the AlCaGa₂(001) surface in Pnma (11.2 Å film) was studied in HSE, where its work function equals 3.71 eV.
The (100) surface of ZrMoO4 in Cmmm (10.0 Å film) was studied in GGA-PBEsol, where its work function equals 4.70 eV.
the L21 InPt₂Sc(110) surface (9.2 Å film) was studied in vdW-DF3-opt1, where its work function equals 4.33 eV.
the OTi₆(010) surface in Cmmm (8.1 Å film) was studied in WC, where its work function equals 2.89 eV.
Within TASK, the Ir₃Ru₂Zn(110) surface in P4/mmm (7.6 Å film) is found to have a work function of 4.84 eV.
A (101) film of Ir₂PtTi₃ (about 11 Å thick ({301} on the underlying tetragonal axes), with Co for the outermost Ir) was studied in vdW-DF2, where its work function equals 4.56 eV.
Within SCAN+rVV10, the Al₂PtSiSr(100) surface in I4mm (6.3 Å film) is found to have a work function of 3.99 eV.
Within DFT-LDA, the (001) surface of V2Al3 in P4132 (11.6 Å film) is found to have a work function of 4.37 eV.
Within r²SCAN, a (110) film of Nb₂RuTe₄ (about 11 Å thick (on the ordered crystal's own axes), with S for the outermost Te) is found to have a work function of 4.80 eV.
Within rev-vdW-DF2, the (010) surface of Hf3TaNb2C6 in C2/m (14.4 Å film) is found to have a work function of 3.93 eV.
Within r2SCAN+D3(BJ)-ATM, a neutral tantalum vacancy (V_Ta) in a sheet of PtSe₆Ta₂ (27-atom cell) (remark: doubtful) is found to have a work function of 5.25 eV.
Within GGA-PBEsol, the Al₄Np(100) surface in Imma (4.4 Å film) (remark: not the ground state) is found to have a work function of 3.69 eV.